DFT results

[harmonic transition-state theory on RPBE//rev-vdW-DF2] surface reaction Hf(NH)I_ads → HfI_ads + NH_ads at the Hf/N-terminated (100) surface of HfN (remark: the saddle is mainly another motion than the bond's breaking): log10 of the forward rate constant in s⁻¹ at 200 °C = -15.4, log10 of the forward rate constant in s⁻¹ at 300 °C = -10.6, log10 of the forward rate constant in s⁻¹ at 400 °C = -7.2, log10 of the reverse reaction rate per site in s⁻¹ at unit coverages and 300 °C = 7.6
[LDA] perovskite BaTiO3 with 1 K for Ba and 1 Ta for Ti per 8 formula units, single SQS, zero stress, Cm, pseudocubic a ≤ b ≤ c, monodomain, 0 K, clamped (remark: the same calculation in r2SCAN+rVV10 missed its lab check; seems to include a switch that may be irreversible; the cell is polar, so this may be a frozen ferroelectric's response): effective k value along b over ±1 MV/cm = 235, polarisation response to a 1 MV/cm field along b, in the less polarisable sense = 5.09 μC/cm2, energy stored per unit volume in a 1 MV/cm field along the stiffer of the ±b directions = 2.40 J/cm³, change in polarization on applying 1 MV/cm along the softer of the ±b directions = 36.29 μC/cm2, ESD at 1 MV/cm along b (softer bias polarity) = 2.27 J/cm³
[rev-vdW-DF2] O adatom on Rh(100): shortest O–Rh bond length between adsorbate and surface = 2.13 Å
[r²SCAN] V_O near the a-Al2O3/β-Ga2O3(-201) interface, 0.7 Å into the amorphous Al2O3 from interface 2, total charge +2, reaction: H in the O vacancy + H on a nearby anion → the vacancy + H2 (remark: one path at one site in one model; the reactants have a lower arrangement; not checked against measurements): forward energy barrier = 0.43 eV, reaction energy, ΔE = 0.28 eV
[PBEsol] cation-substituted wurtzite AlN with 25 Mg and 25 Hf atoms per 100 cation sites and the dopants filling neighboring c-plane layers one at a time, stress: 0, cell: Al24Mg12Hf12N48, polarization reversal path: lowest found without constraints, formula units switched: 48 (remark: not checked against measurements; its saddle is one of uniform reversal): ferroelectric switching barrier = 35.8 meV per formula unit
[r²SCAN] (V_O + 2H) defect near the Al2O3/In0.5Ga0.5As(001) interface with cation termination of the In0.5Ga0.5As, 0.1 Å beneath interface 1 in In0.5Ga0.5As, upper cation-terminated (001) In0.5Ga0.5As–Al2O3 interface (remark: one site in one model; one charge is only metastable; the passivant doesn't stay bonded at the defect; the same calculation in HSE06 missed its lab check): thermodynamic charge transition level ε(+4/+2) referenced to the In0.5Ga0.5As valence band maximum = -1.14 eV, thermodynamic charge transition level ε(+3/+2) referenced to the In0.5Ga0.5As valence band maximum = -2.31 eV
[HSE06 on r²SCAN geometries] Ga-Zn-O in the amorphous phase (Ga:Zn at. ratio 5:1), Ga atom (bonded to 4 O at 1.82 to 1.85 Å), undefected host, quenched structure no. 4 (remark: such values missed their lab check; a learned potential made the glass; the sign means little, as η is near 1): ⁷¹Ga C_Q = 7.3 MHz
[HSE06] Si dangling bond back-bonded to two Si and one O near the HfSiO4/Si(001) interface, 0.6 Å into the Si from interface 2, the lower (001) face of Si against HfSiO4, total charge 0, reaction: Si• + HCl → Si-Cl + H (remark: one path at one site in one model; an end point may not be fully relaxed; not checked against measurements): asymptotic reaction energy (separated reactants to separated products) = 0.93 eV